DFT results

r2SCAN+rVV10 predicts that Se3Sr (Pc) has a main component Vzz of the EFG tensor at Sr of -3.13 ×10²¹ V/m², a strontium electric field gradient (EFG) asymmetry parameter of 0.25, an absolute value of the nuclear quadrupole coupling constant of strontium of 23.1 MHz and a highest zero-field quadrupole resonance frequency of the Sr nuclei of 3.82 MHz.
r2SCAN gives BeCaO5Te (C2/c) a main component Vzz of the EFG tensor at Ca of 7.20 ×10²¹ V/m², a calcium electric field gradient (EFG) asymmetry parameter of 0.38, an absolute value of the nuclear quadrupole coupling constant of calcium of 7.10 MHz, a highest zero-field quadrupole resonance frequency of the Ca nuclei of 1.50 MHz, a main component Vzz of the EFG tensor at Be of 0.094 ×10²¹ V/m² and a beryllium electric field gradient (EFG) asymmetry parameter of 0.13.
r2SCAN gives CuMnTi2 (P4/mmm) a main component Vzz of the EFG tensor at Ti of 1.21 ×10²¹ V/m², a titanium electric field gradient (EFG) asymmetry parameter of 0.00, an absolute value of the nuclear quadrupole coupling constant of titanium of 7.23 MHz, a highest zero-field quadrupole resonance frequency of the Ti nuclei of 1.55 MHz, a main component Vzz of the EFG tensor at Mn of 2.55 ×10²¹ V/m² and a manganese electric field gradient (EFG) asymmetry parameter of 0.00.
r2SCAN gives Ti3Rh4Cu (P4/mmm) a main component Vzz of the EFG tensor at Rh of 4.90 ×10²¹ V/m², a rhodium electric field gradient (EFG) asymmetry parameter of 0.19, a main component Vzz of the EFG tensor at Cu of 0.07 ×10²¹ V/m², a copper electric field gradient (EFG) asymmetry parameter of 0.00, an absolute value of the nuclear quadrupole coupling constant of copper of 0.383 MHz and a highest zero-field quadrupole resonance frequency of the Cu nuclei of 0.192 MHz.
r2SCAN gives P2S6Ti (P42/m) a main component Vzz of the EFG tensor at Ti of 4.54 ×10²¹ V/m², a titanium electric field gradient (EFG) asymmetry parameter of 0.00, an absolute value of the nuclear quadrupole coupling constant of titanium of 27.1 MHz, a highest zero-field quadrupole resonance frequency of the Ti nuclei of 5.81 MHz, a main component Vzz of the EFG tensor at P of 0.88 ×10²¹ V/m² and a phosphorus electric field gradient (EFG) asymmetry parameter of 0.44.
r2SCAN+U predicts that Sr2GaUO6 (P21/c) has a main component Vzz of the EFG tensor at Sr of -4.15 ×10²¹ V/m², a strontium electric field gradient (EFG) asymmetry parameter of 0.55, an absolute value of the nuclear quadrupole coupling constant of strontium of 30.6 MHz, a highest zero-field quadrupole resonance frequency of the Sr nuclei of 4.97 MHz, a main component Vzz of the EFG tensor at Ga of 0.26 ×10²¹ V/m² and a gallium electric field gradient (EFG) asymmetry parameter of 0.68.
r2SCAN gives Y3Ir2PtIn2Sn (Amm2) a main component Vzz of the EFG tensor at In of 3.54 ×10²¹ V/m², an indium electric field gradient (EFG) asymmetry parameter of 0.29, an absolute value of the nuclear quadrupole coupling constant of indium of 66.1 MHz, a highest zero-field quadrupole resonance frequency of the In nuclei of 10.9 MHz, a main component Vzz of the EFG tensor at Sn of -7.83 ×10²¹ V/m² and a tin electric field gradient (EFG) asymmetry parameter of 0.72.
r2SCAN gives AlCuFeS4 (P4122) a main component Vzz of the EFG tensor at Cu of 1.65 ×10²¹ V/m², a copper electric field gradient (EFG) asymmetry parameter of 0.79, an absolute value of the nuclear quadrupole coupling constant of copper of 8.75 MHz, a highest zero-field quadrupole resonance frequency of the Cu nuclei of 4.81 MHz, a main component Vzz of the EFG tensor at Fe of 12.6 ×10²¹ V/m² and an iron electric field gradient (EFG) asymmetry parameter of 0.43.
r2SCAN+rVV10 gives AcCl6KLi2 (R3) a main component Vzz of the EFG tensor at K of 1.46 ×10²¹ V/m², a potassium electric field gradient (EFG) asymmetry parameter of 0.00, an absolute value of the nuclear quadrupole coupling constant of potassium of 2.12 MHz, a highest zero-field quadrupole resonance frequency of the K nuclei of 1.06 MHz, a main component Vzz of the EFG tensor at Ac of 20.2 ×10²¹ V/m² and an actinium electric field gradient (EFG) asymmetry parameter of 0.00.
r2SCAN+rVV10 predicts that Br12NY7 (R-3) has a main component Vzz of the EFG tensor at N of -0.04 ×10²¹ V/m², a nitrogen electric field gradient (EFG) asymmetry parameter of 0.00, an absolute value of the nuclear quadrupole coupling constant of nitrogen of 0.021 MHz and a highest zero-field quadrupole resonance frequency of the N nuclei of 0.016 MHz.
r2SCAN predicts that In2ScY3 (Cmmm) has a main component Vzz of the EFG tensor at Sc of -1.64 ×10²¹ V/m², a scandium electric field gradient (EFG) asymmetry parameter of 0.97, an absolute value of the nuclear quadrupole coupling constant of scandium of 8.73 MHz, a highest zero-field quadrupole resonance frequency of the Sc nuclei of 1.68 MHz, a main component Vzz of the EFG tensor at In of 4.48 ×10²¹ V/m² and an indium electric field gradient (EFG) asymmetry parameter of 0.80.
r2SCAN+rVV10 gives C21H14N2O (P21) a main component Vzz of the EFG tensor at O of -13.2 ×10²¹ V/m², an oxygen electric field gradient (EFG) asymmetry parameter of 0.73, an absolute value of the nuclear quadrupole coupling constant of oxygen of 8.17 MHz and a highest zero-field quadrupole resonance frequency of the O nuclei of 2.26 MHz.
r2SCAN gives AgSScSe (Cm) a main component Vzz of the EFG tensor at Se of 2.42 ×10²¹ V/m², a selenium electric field gradient (EFG) asymmetry parameter of 0.54, a main component Vzz of the EFG tensor at S of -2.54 ×10²¹ V/m², a sulfur electric field gradient (EFG) asymmetry parameter of 0.11, an absolute value of the nuclear quadrupole coupling constant of sulfur of 4.26 MHz and a highest zero-field quadrupole resonance frequency of the S nuclei of 2.13 MHz.
r2SCAN predicts that Y2Cu4P5 (I4/mmm) has a main component Vzz of the EFG tensor at Y of 0.86 ×10²¹ V/m², an yttrium electric field gradient (EFG) asymmetry parameter of 0.00, a main component Vzz of the EFG tensor at Cu of -3.09 ×10²¹ V/m², a copper electric field gradient (EFG) asymmetry parameter of 0.63, an absolute value of the nuclear quadrupole coupling constant of copper of 16.5 MHz and a highest zero-field quadrupole resonance frequency of the Cu nuclei of 8.76 MHz.
r2SCAN gives TlCr2PaO8 (C2/m) a main component Vzz of the EFG tensor at Tl of -8.72 ×10²¹ V/m², a thallium electric field gradient (EFG) asymmetry parameter of 0.20, a main component Vzz of the EFG tensor at Cr of -7.09 ×10²¹ V/m², a chromium electric field gradient (EFG) asymmetry parameter of 0.12, an absolute value of the nuclear quadrupole coupling constant of chromium of 25.7 MHz and a highest zero-field quadrupole resonance frequency of the Cr nuclei of 12.9 MHz.
r2SCAN predicts that BiInSc6 (P4/mmm) has a main component Vzz of the EFG tensor at In of -0.30 ×10²¹ V/m², an indium electric field gradient (EFG) asymmetry parameter of 0.00, an absolute value of the nuclear quadrupole coupling constant of indium of 5.67 MHz, a highest zero-field quadrupole resonance frequency of the In nuclei of 0.944 MHz, a main component Vzz of the EFG tensor at Bi of -1.44 ×10²¹ V/m² and a bismuth electric field gradient (EFG) asymmetry parameter of 0.00.
r2SCAN+rVV10 predicts that AgAsBa (P63/mmc) has a main component Vzz of the EFG tensor at Ba of -1.78 ×10²¹ V/m², a barium electric field gradient (EFG) asymmetry parameter of 0.00, an absolute value of the nuclear quadrupole coupling constant of barium of 10.2 MHz, a highest zero-field quadrupole resonance frequency of the Ba nuclei of 5.08 MHz, a main component Vzz of the EFG tensor at Ag of 20.5 ×10²¹ V/m² and a silver electric field gradient (EFG) asymmetry parameter of 0.00.
r2SCAN+rVV10 predicts that C2HK5N4 (P4/ncc) has a main component Vzz of the EFG tensor at C of -3.85 ×10²¹ V/m², a carbon electric field gradient (EFG) asymmetry parameter of 0.01, a main component Vzz of the EFG tensor at N of 1.02 ×10²¹ V/m², a nitrogen electric field gradient (EFG) asymmetry parameter of 0.32, an absolute value of the nuclear quadrupole coupling constant of nitrogen of 0.503 MHz and a highest zero-field quadrupole resonance frequency of the N nuclei of 0.418 MHz.
r2SCAN gives La3Ni7Cu2 (R-3m) a main component Vzz of the EFG tensor at Cu of -5.48 ×10²¹ V/m², a copper electric field gradient (EFG) asymmetry parameter of 0.00, an absolute value of the nuclear quadrupole coupling constant of copper of 29.2 MHz and a highest zero-field quadrupole resonance frequency of the Cu nuclei of 14.6 MHz.
r2SCAN+rVV10 gives Cl2S2Zr (C2/m) a main component Vzz of the EFG tensor at Zr of 1.87 ×10²¹ V/m², a zirconium electric field gradient (EFG) asymmetry parameter of 0.92, an absolute value of the nuclear quadrupole coupling constant of zirconium of 7.96 MHz, a highest zero-field quadrupole resonance frequency of the Zr nuclei of 2.13 MHz, a main component Vzz of the EFG tensor at Cl of 7.13 ×10²¹ V/m² and a chlorine electric field gradient (EFG) asymmetry parameter of 0.98.
r2SCAN+rVV10 gives AuLaSe3Sr (Cmcm) a main component Vzz of the EFG tensor at Sr of -2.80 ×10²¹ V/m², a strontium electric field gradient (EFG) asymmetry parameter of 0.26, an absolute value of the nuclear quadrupole coupling constant of strontium of 20.6 MHz, a highest zero-field quadrupole resonance frequency of the Sr nuclei of 3.42 MHz, a main component Vzz of the EFG tensor at La of 2.40 ×10²¹ V/m² and a lanthanum electric field gradient (EFG) asymmetry parameter of 0.27.
r2SCAN gives Pt5Sc (Cmmm) a main component Vzz of the EFG tensor at Sc of 1.02 ×10²¹ V/m², a scandium electric field gradient (EFG) asymmetry parameter of 0.15, an absolute value of the nuclear quadrupole coupling constant of scandium of 5.41 MHz and a highest zero-field quadrupole resonance frequency of the Sc nuclei of 1.16 MHz.
r2SCAN gives CaScPd2As2 (P63/mmc) a main component Vzz of the EFG tensor at Ca of -0.02 ×10²¹ V/m², a main component Vzz of the EFG tensor at Sc of 2.34 ×10²¹ V/m², a scandium electric field gradient (EFG) asymmetry parameter of 0.00, an absolute value of the nuclear quadrupole coupling constant of scandium of 12.5 MHz, a highest zero-field quadrupole resonance frequency of the Sc nuclei of 2.67 MHz and a main component Vzz of the EFG tensor at As of 2.47 ×10²¹ V/m².
r2SCAN+rVV10 predicts that BiKNaRb (P63mc) has a main component Vzz of the EFG tensor at Bi of 0.41 ×10²¹ V/m², a bismuth electric field gradient (EFG) asymmetry parameter of 0.00, an absolute value of the nuclear quadrupole coupling constant of bismuth of 4.20 MHz and a highest zero-field quadrupole resonance frequency of the Bi nuclei of 0.700 MHz.
r2SCAN gives KEu4F10 (I4/m) a main component Vzz of the EFG tensor at K of 0.03 ×10²¹ V/m², a main component Vzz of the EFG tensor at Eu of 3.74 ×10²¹ V/m², a europium electric field gradient (EFG) asymmetry parameter of 0.76, an absolute value of the nuclear quadrupole coupling constant of europium of 81.6 MHz and a highest zero-field quadrupole resonance frequency of the Eu nuclei of 22.5 MHz.
r2SCAN predicts that Ag3Cl8Na3Zn (R-3m) has a main component Vzz of the EFG tensor at Zn of 0.137 ×10²¹ V/m², a zinc electric field gradient (EFG) asymmetry parameter of 0.02, an absolute value of the nuclear quadrupole coupling constant of zinc of 0.405 MHz and a highest zero-field quadrupole resonance frequency of the Zn nuclei of 0.121 MHz.
r2SCAN gives Na2NiSSe (Cmc21) a main component Vzz of the EFG tensor at S of -6.20 ×10²¹ V/m², a sulfur electric field gradient (EFG) asymmetry parameter of 0.34, an absolute value of the nuclear quadrupole coupling constant of sulfur of 10.4 MHz and a highest zero-field quadrupole resonance frequency of the S nuclei of 5.30 MHz.
r2SCAN gives Au7Rh (Fm-3m) a main component Vzz of the EFG tensor at Rh of 0.00 ×10²¹ V/m².
r2SCAN predicts that FrCm(SeO4)2 (P-3) has a main component Vzz of the EFG tensor at Fr of 13.9 ×10²¹ V/m², a francium electric field gradient (EFG) asymmetry parameter of 0.00, a main component Vzz of the EFG tensor at Se of -6.01 ×10²¹ V/m² and a selenium electric field gradient (EFG) asymmetry parameter of 0.00.
r2SCAN+rVV10 predicts that KAcSnS4 (P21/m) has a main component Vzz of the EFG tensor at K of 0.45 ×10²¹ V/m², a potassium electric field gradient (EFG) asymmetry parameter of 0.68, an absolute value of the nuclear quadrupole coupling constant of potassium of 0.654 MHz, a highest zero-field quadrupole resonance frequency of the K nuclei of 0.351 MHz, a main component Vzz of the EFG tensor at Ac of 20.4 ×10²¹ V/m² and an actinium electric field gradient (EFG) asymmetry parameter of 0.95.
r2SCAN+rVV10 predicts that Rb2Se5V (C2) has a main component Vzz of the EFG tensor at Rb of 1.70 ×10²¹ V/m², a rubidium electric field gradient (EFG) asymmetry parameter of 0.62, an absolute value of the nuclear quadrupole coupling constant of rubidium of 5.50 MHz, a highest zero-field quadrupole resonance frequency of the Rb nuclei of 2.92 MHz, a main component Vzz of the EFG tensor at V of 5.00 ×10²¹ V/m² and a vanadium electric field gradient (EFG) asymmetry parameter of 0.25.
r2SCAN predicts that Cs2F6Rb3Tl (C2/m) has a main component Vzz of the EFG tensor at Cs of 2.26 ×10²¹ V/m², a cesium electric field gradient (EFG) asymmetry parameter of 0.90, an absolute value of the nuclear quadrupole coupling constant of cesium of 0.187 MHz, a highest zero-field quadrupole resonance frequency of the Cs nuclei of 0.037 MHz, a main component Vzz of the EFG tensor at Tl of 2.43 ×10²¹ V/m² and a thallium electric field gradient (EFG) asymmetry parameter of 0.90.